Computed values

HgCuSCl (Pmma)
functional: r2SCAN+rVV10
remark: has imaginary modes; without LO-TO splitting
highest optical phonon frequency at Γ: 355 cm^-1

SnAuYSeS₂ (Cmcm)
functional: r2SCAN+rVV10
remark: has imaginary modes; without LO-TO splitting
highest optical phonon frequency at Γ: 327 cm^-1

Ag₂CaBaAs₂ (P3̄m1)
functional: r2SCAN+rVV10
remark: without LO-TO splitting
highest optical phonon frequency at Γ: 204 cm^-1

Ca₂SF₂ (P3̄m1)
functional: r²SCAN
remark: without LO-TO splitting
highest optical phonon frequency at Γ: 331 cm^-1

half-Heusler BiNiZr
functional: r²SCAN
remark: without LO-TO splitting
highest optical phonon frequency at Γ: 187 cm^-1

orthorhombic CrHoO₃
functional: r2SCAN+U
remark: without LO-TO splitting
highest optical phonon frequency at Γ: 707 cm^-1

CoNiP₂O₇ (C2)
functional: r2SCAN+U
remark: without LO-TO splitting
highest optical phonon frequency at Γ: 1148 cm^-1

Au₃Sb₂F₁₈ (P2₁/c)
functional: r2SCAN+rVV10
remark: without LO-TO splitting
highest optical phonon frequency at Γ: 692 cm^-1